Relaxed structures from a DFT study of SiH2CH3 adsorbed on Si-terminated MnP-type RhSi(011) (axes b < a < c) precovered with 4.4 PF3 per nm²

They can include metastable forms and reference structures, such as a clean host or a free molecule. Learned potentials proposed many of the starting structures, and made any amorphous part.

A slab (CF21H5P7Rh48Si49), relaxed in rev-vdW-DF2 with the first 48 atoms held:
131
Lattice="13.2151 0 0 -5.5688 11.9845 0 0 0 25" pbc="T T F"
Si 12.645 1.027 6
Si 5.431 1.414 6
Si 7.949 4.023 6
Si 0.735 4.41 6
Si 3.253 7.019 6
Si 9.255 7.406 6
Si -1.443 10.016 6
Si 4.559 10.403 6
Rh 10.353 0.718 6.726
Rh 1.421 2.201 6.726
Rh 5.657 3.714 6.726
Rh 9.94 5.197 6.726
Rh 0.961 6.71 6.726
Rh 5.244 8.194 6.726
Rh -3.735 9.707 6.726
Rh 0.548 11.19 6.726
Rh 3.475 0.243 6.992
Rh 7.711 1.756 6.992
Rh -1.221 3.239 6.992
Rh 3.015 4.752 6.992
Rh 7.298 6.235 6.992
Rh -1.681 7.748 6.992
Rh 2.602 9.231 6.992
Rh 6.838 10.744 6.992
Si 3.701 2.543 7.718
Si 9.702 2.93 7.718
Si -0.995 5.539 7.718
Si 5.006 5.926 7.718
Si 7.524 8.535 7.718
Si 0.31 8.922 7.718
Si 2.828 11.531 7.718
Si -4.386 11.918 7.718
Si 0.161 2.173 8.795
Si 6.162 2.559 8.795
Si 8.68 5.169 8.795
Si 1.466 5.556 8.795
Si 3.984 8.165 8.795
Si -3.23 8.552 8.795
Si -0.712 11.161 8.795
Si 5.289 11.548 8.795
Rh 6.848 0.35 9.521
Rh 11.084 1.863 9.521
Rh 2.152 3.346 9.521
Rh 6.388 4.859 9.521
Rh -2.544 6.343 9.521
Rh 1.692 7.856 9.521
Rh 5.975 9.339 9.521
Rh -3.004 10.852 9.521
Rh 4.211 1.402 9.731
Rh 8.452 2.917 9.737
Rh -0.485 4.401 9.731
Rh 8.057 7.401 9.733
Rh -0.939 8.91 9.737
Rh 3.337 10.388 9.725
Rh 7.577 11.898 9.733
Rh 3.773 5.938 9.762
Si 5.788 7.092 10.425
Si 9.162 0.67 10.526
Si 1.891 1.092 10.506
Si 4.457 3.676 10.531
Si 10.409 4.099 10.51
Si -0.259 6.674 10.501
Si 8.269 9.677 10.528
Si 1.015 10.097 10.505
Si 5.59 0.464 11.623
Si 11.72 0.759 11.625
Si 0.892 3.451 11.616
Si 6.994 3.766 11.633
Si 9.395 6.452 11.639
Si 2.239 6.713 11.599
Si 4.737 9.459 11.614
Si -2.399 9.753 11.627
Rh 3.297 0.165 12.218
Rh 7.73 1.566 12.223
Rh -1.398 3.174 12.219
Rh 7.096 6.158 12.221
Rh -1.695 7.561 12.223
Rh 2.417 9.158 12.197
Rh 6.838 10.562 12.243
Rh 3.003 4.539 12.259
Rh 4.415 7.084 12.439
Rh 0.673 1.16 12.827
Rh 5.035 2.593 12.826
Rh 9.178 4.151 12.815
Rh 0.318 5.591 12.809
Rh 8.799 8.57 12.831
Rh -0.208 10.149 12.823
Si 0.527 7.941 12.941
Rh 4.168 11.579 12.894
Si 9.951 1.934 12.959
Si 2.703 2.337 12.958
Si 5.225 4.959 13.026
Si -2.003 5.338 13.008
Si -4.159 10.921 13.004
Si 1.842 11.323 12.97
Si 6.431 8.336 13.125
Si 4.4 7.63 14.697
H 5.89 8.481 14.691
P 0.825 5.313 14.945
P 0.259 1.245 15.009
P 5.175 2.126 14.996
P 8.741 4.116 14.992
P 8.966 8.169 15.002
P -0.647 10.046 15.005
P 4.327 11.319 15.121
H 3.53 8.732 15.186
F 1.669 4.127 15.578
F 7.341 4.475 15.645
F 1.7 6.492 15.576
F 4.218 1.054 15.656
F 6.511 1.667 15.702
F -0.659 2.357 15.664
F 7.986 7.147 15.722
F -2.922 7.699 15.713
F -2.051 10.371 15.658
F 8.983 2.796 15.824
F -0.381 8.671 15.759
F 7.345 11.979 15.793
F 10.325 0.65 15.882
F 1.525 1.459 15.932
F 9.655 5.038 15.897
F 8.634 9.394 15.946
F 4.809 3.31 15.984
F -0.324 5.345 16.032
H 5.72 5.943 15.992
F 5.266 10.349 15.958
F 0.247 10.921 15.966
F 2.998 11.063 15.951
C 4.819 6.541 16.16
H 3.982 5.862 16.373
H 4.977 7.184 17.04

A slab (CF21H5P7Rh48Si49), relaxed in rev-vdW-DF2 with the first 48 atoms held:
131
Lattice="13.2151 0 0 -5.5688 11.9845 0 0 0 25" pbc="T T F"
Si 12.645 1.027 6
Si 5.431 1.414 6
Si 7.949 4.023 6
Si 0.735 4.41 6
Si 3.253 7.019 6
Si 9.255 7.406 6
Si -1.443 10.016 6
Si 4.559 10.403 6
Rh 10.353 0.718 6.726
Rh 1.421 2.201 6.726
Rh 5.657 3.714 6.726
Rh 9.94 5.197 6.726
Rh 0.961 6.71 6.726
Rh 5.244 8.194 6.726
Rh -3.735 9.707 6.726
Rh 0.548 11.19 6.726
Rh 3.475 0.243 6.992
Rh 7.711 1.756 6.992
Rh -1.221 3.239 6.992
Rh 3.015 4.752 6.992
Rh 7.298 6.235 6.992
Rh -1.681 7.748 6.992
Rh 2.602 9.231 6.992
Rh 6.838 10.744 6.992
Si 3.701 2.543 7.718
Si 9.702 2.93 7.718
Si -0.995 5.539 7.718
Si 5.006 5.926 7.718
Si 7.524 8.535 7.718
Si 0.31 8.922 7.718
Si 2.828 11.531 7.718
Si -4.386 11.918 7.718
Si 0.161 2.173 8.795
Si 6.162 2.559 8.795
Si 8.68 5.169 8.795
Si 1.466 5.556 8.795
Si 3.984 8.165 8.795
Si -3.23 8.552 8.795
Si -0.712 11.161 8.795
Si 5.289 11.548 8.795
Rh 6.848 0.35 9.521
Rh 11.084 1.863 9.521
Rh 2.152 3.346 9.521
Rh 6.388 4.859 9.521
Rh -2.544 6.343 9.521
Rh 1.692 7.856 9.521
Rh 5.975 9.339 9.521
Rh -3.004 10.852 9.521
Rh 4.213 1.403 9.731
Rh 8.452 2.917 9.732
Rh -0.487 4.397 9.723
Rh 8.054 7.399 9.729
Rh -0.938 8.908 9.732
Rh 3.332 10.386 9.72
Rh 7.578 11.903 9.741
Rh 3.771 5.934 9.76
Si 5.78 7.085 10.417
Si 9.157 0.671 10.524
Si 1.896 1.097 10.499
Si 4.452 3.678 10.533
Si 10.408 4.102 10.509
Si -0.246 6.667 10.517
Si 8.274 9.675 10.528
Si 1.012 10.097 10.509
Si 5.591 0.465 11.624
Si 11.703 0.762 11.624
Si 0.888 3.48 11.622
Si 6.995 3.764 11.633
Si 9.409 6.454 11.634
Si 2.254 6.731 11.621
Si 4.703 9.499 11.608
Si -2.387 9.755 11.62
Rh 3.298 0.167 12.221
Rh 7.727 1.573 12.213
Rh -1.395 3.186 12.212
Rh 7.116 6.152 12.213
Rh -1.684 7.569 12.215
Rh 2.419 9.178 12.203
Rh 2.998 4.546 12.262
Rh 6.828 10.557 12.252
Rh 4.434 7.093 12.477
Rh 0.659 1.147 12.789
Rh 5.027 2.595 12.821
Rh 9.185 4.155 12.824
Rh 8.809 8.575 12.825
Rh -0.208 10.15 12.839
Si 2.687 2.34 12.943
Rh 0.319 5.609 12.866
Si 6.439 8.325 12.949
Rh 4.153 11.595 12.911
Si 9.95 1.945 12.972
Si 5.221 4.959 13.021
Si -2 5.348 13.008
Si 0.537 7.949 12.973
Si -4.152 10.916 12.985
Si 1.831 11.339 12.993
Si 4.143 7.599 14.81
P 0.198 1.207 14.963
P 5.136 2.113 14.995
P 8.729 4.075 14.994
P 0.631 5.29 15.044
P 8.928 8.139 15.006
P -0.706 10.055 15.004
H 5.048 8.783 15.054
P 4.275 11.306 15.135
H 2.752 8.03 15.153
F 6.039 0.971 15.618
F 12.013 1.618 15.571
F 8.104 2.779 15.64
F 1.958 4.677 15.649
F -1.255 8.708 15.627
F 7.795 5.118 15.727
F 9.821 7.001 15.651
F -1.724 11.037 15.703
F 3.796 1.747 15.76
F 1.082 2.175 15.842
F 7.584 7.815 15.788
F -5.116 11.897 15.837
F 9.556 0.65 15.944
F -0.406 4.475 15.915
F 0.619 6.604 15.93
F 5.594 10.905 15.908
F 5.55 3.283 15.975
F 9.971 4.189 15.962
H 5.738 6.066 15.979
F -3.849 9.324 15.953
F 0.496 10.235 16.01
F 3.252 10.418 15.951
H 4.078 5.423 16.063
C 4.682 6.335 16.091
H 4.554 6.8 17.083

A slab (CF21H5P7Rh48Si49), relaxed in rev-vdW-DF2 with the first 48 atoms held:
131
Lattice="13.2151 0 0 -5.5688 11.9845 0 0 0 25" pbc="T T F"
Si 12.645 1.027 6
Si 5.431 1.414 6
Si 7.949 4.023 6
Si 0.735 4.41 6
Si 3.253 7.019 6
Si 9.255 7.406 6
Si -1.443 10.016 6
Si 4.559 10.403 6
Rh 10.353 0.718 6.726
Rh 1.421 2.201 6.726
Rh 5.657 3.714 6.726
Rh 9.94 5.197 6.726
Rh 0.961 6.71 6.726
Rh 5.244 8.194 6.726
Rh -3.735 9.707 6.726
Rh 0.548 11.19 6.726
Rh 3.475 0.243 6.992
Rh 7.711 1.756 6.992
Rh -1.221 3.239 6.992
Rh 3.015 4.752 6.992
Rh 7.298 6.235 6.992
Rh -1.681 7.748 6.992
Rh 2.602 9.231 6.992
Rh 6.838 10.744 6.992
Si 3.701 2.543 7.718
Si 9.702 2.93 7.718
Si -0.995 5.539 7.718
Si 5.006 5.926 7.718
Si 7.524 8.535 7.718
Si 0.31 8.922 7.718
Si 2.828 11.531 7.718
Si -4.386 11.918 7.718
Si 0.161 2.173 8.795
Si 6.162 2.559 8.795
Si 8.68 5.169 8.795
Si 1.466 5.556 8.795
Si 3.984 8.165 8.795
Si -3.23 8.552 8.795
Si -0.712 11.161 8.795
Si 5.289 11.548 8.795
Rh 6.848 0.35 9.521
Rh 11.084 1.863 9.521
Rh 2.152 3.346 9.521
Rh 6.388 4.859 9.521
Rh -2.544 6.343 9.521
Rh 1.692 7.856 9.521
Rh 5.975 9.339 9.521
Rh -3.004 10.852 9.521
Rh 8.457 2.911 9.732
Rh -0.475 4.4 9.735
Rh 3.755 5.928 9.727
Rh 8.032 7.39 9.731
Rh -0.939 8.905 9.728
Rh 3.339 10.391 9.73
Rh 7.581 11.898 9.726
Rh 4.23 1.425 9.751
Si 4.425 3.725 10.424
Si 9.164 0.674 10.501
Si 1.891 1.102 10.548
Si 10.419 4.093 10.503
Si -0.236 6.671 10.506
Si 5.719 7.093 10.508
Si 8.288 9.665 10.513
Si 1.016 10.084 10.512
Si 5.576 0.393 11.624
Si 11.744 0.762 11.618
Si 7.024 3.747 11.601
Si 9.393 6.448 11.613
Si 2.31 6.737 11.622
Si 4.711 9.44 11.612
Si -2.378 9.758 11.621
Si 0.922 3.396 11.661
Rh 3.28 0.147 12.238
Rh 7.721 1.53 12.194
Rh -1.391 3.162 12.214
Rh 3.001 4.54 12.185
Rh 7.113 6.144 12.218
Rh -1.682 7.552 12.201
Rh 2.421 9.147 12.205
Rh 6.858 10.551 12.214
Rh 5.004 2.54 12.514
Rh 9.168 4.109 12.827
Rh 0.308 5.567 12.823
Rh 4.485 7.122 12.811
Rh 8.838 8.567 12.837
Rh -0.215 10.116 12.848
Rh 4.143 11.553 12.816
Rh 0.689 1.157 12.86
Si 9.961 1.907 12.94
Si 5.234 4.875 12.942
Si -2.032 5.334 12.953
Si 0.544 7.909 12.972
Si 6.505 8.329 12.967
Si -4.131 10.913 12.996
Si 1.811 11.319 12.999
Si 2.752 2.343 13.23
Si 4.736 2.213 14.833
H 3.025 2.317 14.861
P 8.534 3.888 14.941
P 3.855 7.076 14.933
P 0.173 1.014 15.022
P 0.311 5.134 15.012
P 8.936 7.994 14.991
P -0.825 10.086 14.985
P 4.245 11.117 14.992
H 4.863 0.846 15.402
F 7.773 2.563 15.409
F 3.196 5.754 15.513
F 9.83 6.811 15.557
F 2.82 8.095 15.559
F -2.071 10.877 15.559
F 7.278 11.629 15.616
F -0.861 1.98 15.721
F 1.173 4.014 15.733
F -1.072 4.775 15.702
F 7.567 4.911 15.663
F 7.584 7.584 15.71
F -1.15 8.69 15.67
F 5.11 9.966 15.651
F 2.894 10.809 15.764
F 10.248 0.322 15.94
F 0.65 6.337 15.982
F 4.965 7.204 16.048
F 1.342 1.18 16.079
F 9.648 3.843 16.054
H 5.199 4.415 16.055
F -3.881 9.091 16.052
F 0.227 10.569 16.059
C 4.95 3.378 16.299
H 5.761 2.964 16.917
H 4.027 3.369 16.896

A slab (CF21H5P7Rh48Si49), relaxed in rev-vdW-DF2 with the first 48 atoms held:
131
Lattice="13.2151 0 0 -5.5688 11.9845 0 0 0 25" pbc="T T F"
Si 12.645 1.027 6
Si 5.431 1.414 6
Si 7.949 4.023 6
Si 0.735 4.41 6
Si 3.253 7.019 6
Si 9.255 7.406 6
Si -1.443 10.016 6
Si 4.559 10.403 6
Rh 10.353 0.718 6.726
Rh 1.421 2.201 6.726
Rh 5.657 3.714 6.726
Rh 9.94 5.197 6.726
Rh 0.961 6.71 6.726
Rh 5.244 8.194 6.726
Rh -3.735 9.707 6.726
Rh 0.548 11.19 6.726
Rh 3.475 0.243 6.992
Rh 7.711 1.756 6.992
Rh -1.221 3.239 6.992
Rh 3.015 4.752 6.992
Rh 7.298 6.235 6.992
Rh -1.681 7.748 6.992
Rh 2.602 9.231 6.992
Rh 6.838 10.744 6.992
Si 3.701 2.543 7.718
Si 9.702 2.93 7.718
Si -0.995 5.539 7.718
Si 5.006 5.926 7.718
Si 7.524 8.535 7.718
Si 0.31 8.922 7.718
Si 2.828 11.531 7.718
Si -4.386 11.918 7.718
Si 0.161 2.173 8.795
Si 6.162 2.559 8.795
Si 8.68 5.169 8.795
Si 1.466 5.556 8.795
Si 3.984 8.165 8.795
Si -3.23 8.552 8.795
Si -0.712 11.161 8.795
Si 5.289 11.548 8.795
Rh 6.848 0.35 9.521
Rh 11.084 1.863 9.521
Rh 2.152 3.346 9.521
Rh 6.388 4.859 9.521
Rh -2.544 6.343 9.521
Rh 1.692 7.856 9.521
Rh 5.975 9.339 9.521
Rh -3.004 10.852 9.521
Rh 8.457 2.911 9.736
Rh -0.477 4.4 9.734
Rh 3.755 5.925 9.722
Rh 8.033 7.391 9.725
Rh -0.939 8.906 9.73
Rh 3.34 10.392 9.731
Rh 7.583 11.901 9.729
Rh 4.228 1.421 9.751
Si 4.432 3.715 10.435
Si 9.16 0.675 10.508
Si 1.897 1.099 10.542
Si 10.416 4.095 10.503
Si -0.236 6.672 10.506
Si 5.716 7.095 10.504
Si 8.29 9.666 10.511
Si 1.018 10.085 10.513
Si 5.576 0.409 11.629
Si 11.726 0.755 11.615
Si 0.91 3.405 11.644
Si 7.012 3.739 11.605
Si 9.395 6.452 11.612
Si 2.318 6.744 11.619
Si 4.717 9.435 11.617
Si -2.373 9.765 11.624
Rh 7.721 1.536 12.215
Rh -1.398 3.162 12.211
Rh 2.998 4.549 12.171
Rh 7.115 6.148 12.194
Rh -1.678 7.554 12.205
Rh 2.429 9.143 12.207
Rh 6.859 10.546 12.211
Rh 3.279 0.153 12.251
Rh 4.991 2.545 12.565
Rh 0.673 1.154 12.829
Rh 9.162 4.117 12.82
Rh 0.309 5.565 12.824
Rh 4.493 7.112 12.819
Rh 8.843 8.571 12.834
Rh -0.201 10.117 12.841
Rh 4.149 11.554 12.824
Si 5.233 4.87 12.945
Si 9.957 1.911 12.957
Si -2.031 5.334 12.956
Si 0.553 7.903 12.968
Si 6.515 8.322 12.977
Si -4.128 10.916 13
Si 1.817 11.32 12.986
Si 2.709 2.376 13.197
Si 4.571 2.019 14.838
H 2.907 2.378 14.83
P 8.47 3.966 14.922
P 0.119 1.017 14.983
P 0.35 5.104 15.006
P 3.967 7.008 14.968
P 9.01 8.056 14.991
P -0.658 10.05 15.024
P 4.238 11.068 14.994
H 4.316 0.616 15.235
F 7.082 4.554 15.413
F 8.287 2.535 15.598
F 3.403 5.652 15.579
F 8.015 7.012 15.642
F -2.881 7.49 15.649
F 5.124 9.917 15.625
F 7.196 11.641 15.56
F -0.922 1.989 15.667
F 1.176 3.928 15.678
F -1.032 4.803 15.729
F 2.943 7.979 15.676
F -2.079 10.341 15.666
F 2.885 10.691 15.734
F -0.379 8.692 15.793
F 10.197 0.247 15.988
F 0.8 6.25 15.992
F 5.157 7.168 15.997
F 8.728 9.221 16.02
F 0.205 10.953 15.998
F 1.271 1.163 16.062
F 9.376 4.583 16.056
H 4.923 4.003 16.396
C 4.92 2.911 16.455
H 5.9 2.573 16.824
H 4.153 2.584 17.173

A slab (CF21H5P7Rh48Si49), relaxed in rev-vdW-DF2 with the first 48 atoms held:
131
Lattice="13.2151 0 0 -5.5688 11.9845 0 0 0 25" pbc="T T F"
Si 12.645 1.027 6
Si 5.431 1.414 6
Si 7.949 4.023 6
Si 0.735 4.41 6
Si 3.253 7.019 6
Si 9.255 7.406 6
Si -1.443 10.016 6
Si 4.559 10.403 6
Rh 10.353 0.718 6.726
Rh 1.421 2.201 6.726
Rh 5.657 3.714 6.726
Rh 9.94 5.197 6.726
Rh 0.961 6.71 6.726
Rh 5.244 8.194 6.726
Rh -3.735 9.707 6.726
Rh 0.548 11.19 6.726
Rh 3.475 0.243 6.992
Rh 7.711 1.756 6.992
Rh -1.221 3.239 6.992
Rh 3.015 4.752 6.992
Rh 7.298 6.235 6.992
Rh -1.681 7.748 6.992
Rh 2.602 9.231 6.992
Rh 6.838 10.744 6.992
Si 3.701 2.543 7.718
Si 9.702 2.93 7.718
Si -0.995 5.539 7.718
Si 5.006 5.926 7.718
Si 7.524 8.535 7.718
Si 0.31 8.922 7.718
Si 2.828 11.531 7.718
Si -4.386 11.918 7.718
Si 0.161 2.173 8.795
Si 6.162 2.559 8.795
Si 8.68 5.169 8.795
Si 1.466 5.556 8.795
Si 3.984 8.165 8.795
Si -3.23 8.552 8.795
Si -0.712 11.161 8.795
Si 5.289 11.548 8.795
Rh 6.848 0.35 9.521
Rh 11.084 1.863 9.521
Rh 2.152 3.346 9.521
Rh 6.388 4.859 9.521
Rh -2.544 6.343 9.521
Rh 1.692 7.856 9.521
Rh 5.975 9.339 9.521
Rh -3.004 10.852 9.521
Rh 4.213 1.405 9.733
Rh 8.453 2.91 9.726
Rh 3.757 5.905 9.728
Rh 8.04 7.396 9.734
Rh -0.944 8.917 9.72
Rh 3.339 10.388 9.729
Rh 7.579 11.9 9.725
Rh -0.467 4.423 9.759
Si -0.262 6.72 10.436
Si 9.16 0.678 10.509
Si 1.887 1.095 10.524
Si 4.465 3.675 10.507
Si 10.414 4.087 10.53
Si 5.714 7.09 10.514
Si 8.285 9.67 10.503
Si 1.021 10.086 10.514
Si 5.593 0.45 11.614
Si 11.731 0.776 11.627
Si 0.893 3.412 11.637
Si 7.041 3.765 11.619
Si 9.421 6.431 11.631
Si 2.342 6.755 11.616
Si 4.708 9.449 11.616
Si -2.365 9.754 11.623
Rh 3.313 0.162 12.215
Rh 7.729 1.568 12.213
Rh -1.4 3.147 12.249
Rh 3.035 4.55 12.214
Rh 7.128 6.164 12.221
Rh -1.673 7.557 12.196
Rh 2.429 9.148 12.214
Rh 6.85 10.558 12.205
Rh 0.314 5.545 12.599
Rh 5.027 2.576 12.819
Rh 9.205 4.152 12.842
Rh 4.491 7.132 12.844
Rh 8.842 8.572 12.814
Rh -0.195 10.108 12.826
Rh 4.143 11.568 12.829
Rh 0.683 1.135 12.864
Si 9.957 1.923 12.98
Si 2.705 2.328 12.992
Si 5.263 4.919 12.959
Si -1.967 5.344 13.011
Si 0.574 7.867 12.987
Si 6.507 8.342 12.963
Si -4.136 10.911 12.968
Si 1.818 11.326 12.971
Si 0.623 4.837 14.91
P 5.21 2.111 14.985
H -0.109 3.542 14.998
P 8.803 4.033 15.032
P 3.979 7.01 15.007
P 8.933 8.094 14.986
P -0.712 10.048 14.981
P 4.276 11.059 14.99
P 0.214 1.028 15.057
H 2.037 4.509 15.272
F 6.104 0.944 15.574
F 9.82 6.935 15.602
F 2.543 7.338 15.591
F -1.272 8.709 15.615
F 3.244 10.035 15.617
F 12.027 1.407 15.693
F 8.316 2.677 15.686
F 7.582 7.731 15.733
F 5.579 10.479 15.665
F -1.737 11.04 15.659
F -5.216 11.585 15.739
F 3.895 1.792 15.806
F 7.827 4.999 15.808
F 4.192 5.633 15.767
F 5.713 3.268 15.93
F 9.572 0.242 16.015
F 10.077 4.217 15.957
F 4.822 7.876 16.017
F -3.853 9.238 15.98
F 0.475 10.234 16.006
F 1.147 1.766 16.095
H -1.194 6.02 16.157
C -0.111 5.893 16.283
H 0.344 6.885 16.374
H 0.062 5.347 17.225

A slab (F21P7Rh48Si48), relaxed in rev-vdW-DF2 with the first 48 atoms held:
124
Lattice="13.2151 0 0 -5.5688 11.9845 0 0 0 25" pbc="T T F"
Si 12.645 1.027 6
Si 5.431 1.414 6
Si 7.949 4.023 6
Si 0.735 4.41 6
Si 3.253 7.019 6
Si 9.255 7.406 6
Si -1.443 10.016 6
Si 4.559 10.403 6
Rh 10.353 0.718 6.726
Rh 1.421 2.201 6.726
Rh 5.657 3.714 6.726
Rh 9.94 5.197 6.726
Rh 0.961 6.71 6.726
Rh 5.244 8.194 6.726
Rh -3.735 9.707 6.726
Rh 0.548 11.19 6.726
Rh 3.475 0.243 6.992
Rh 7.711 1.756 6.992
Rh -1.221 3.239 6.992
Rh 3.015 4.752 6.992
Rh 7.298 6.235 6.992
Rh -1.681 7.748 6.992
Rh 2.602 9.231 6.992
Rh 6.838 10.744 6.992
Si 3.701 2.543 7.718
Si 9.702 2.93 7.718
Si -0.995 5.539 7.718
Si 5.006 5.926 7.718
Si 7.524 8.535 7.718
Si 0.31 8.922 7.718
Si 2.828 11.531 7.718
Si -4.386 11.918 7.718
Si 0.161 2.173 8.795
Si 6.162 2.559 8.795
Si 8.68 5.169 8.795
Si 1.466 5.556 8.795
Si 3.984 8.165 8.795
Si -3.23 8.552 8.795
Si -0.712 11.161 8.795
Si 5.289 11.548 8.795
Rh 6.848 0.35 9.521
Rh 11.084 1.863 9.521
Rh 2.152 3.346 9.521
Rh 6.388 4.859 9.521
Rh -2.544 6.343 9.521
Rh 1.692 7.856 9.521
Rh 5.975 9.339 9.521
Rh -3.004 10.852 9.521
Rh 4.211 1.402 9.727
Rh 8.452 2.918 9.734
Rh -0.487 4.399 9.73
Rh 3.758 5.908 9.722
Rh 8.043 7.389 9.733
Rh -0.941 8.909 9.742
Rh 3.339 10.394 9.724
Rh 7.58 11.9 9.726
Si 9.156 0.683 10.524
Si 1.89 1.096 10.505
Si 4.47 3.676 10.52
Si 10.409 4.102 10.522
Si -0.246 6.674 10.517
Si 5.754 7.073 10.461
Si 8.289 9.666 10.525
Si 1.014 10.1 10.491
Si 5.585 0.488 11.62
Si 11.713 0.765 11.616
Si 0.888 3.466 11.61
Si 7.009 3.783 11.642
Si 9.435 6.461 11.65
Si 2.3 6.76 11.599
Si 4.717 9.487 11.608
Si -2.394 9.751 11.632
Rh 3.296 0.181 12.216
Rh 7.734 1.579 12.231
Rh -1.393 3.168 12.226
Rh 3.025 4.57 12.219
Rh 2.414 9.17 12.179
Rh 6.857 10.572 12.213
Rh 7.151 6.165 12.264
Rh -1.662 7.559 12.254
Rh 4.514 7.16 12.466
Rh 0.668 1.172 12.83
Rh 5.029 2.615 12.82
Rh 9.206 4.147 12.82
Rh 0.359 5.597 12.823
Rh 8.84 8.597 12.847
Rh -0.213 10.145 12.798
Si 1.814 11.345 12.945
Rh 4.141 11.547 12.877
Si 9.961 1.911 13.003
Si 2.701 2.355 12.959
Si 5.227 4.989 13.017
Si -1.964 5.336 13.037
Si 0.577 7.941 12.984
Si 6.484 8.348 12.98
Si -4.147 10.943 13.015
P 1.034 5.269 14.914
P 0.072 1.252 14.969
P 5.144 2.211 15.013
P 8.787 4.085 15.006
P 8.93 8.201 15.039
P -0.645 10.091 14.979
P 4.22 10.741 14.965
F 2.141 6.265 15.448
F 1.68 3.938 15.495
F 3.026 9.835 15.487
F 5.38 9.8 15.499
F 12.435 0.091 15.619
F -0.752 2.461 15.581
F -2.042 10.43 15.636
F 4.143 1.195 15.7
F 6.46 1.736 15.743
F 7.396 4.428 15.672
F 7.921 7.188 15.722
F 9.075 2.743 15.803
F -2.978 7.734 15.787
F -0.364 8.744 15.773
F 4.809 3.446 15.944
F 9.697 5.011 15.91
F 0.256 11.012 15.895
F 1.244 1.236 16.026
F 8.584 9.442 15.958
F -0.018 5.496 16.072
F 4.198 11.78 16.149
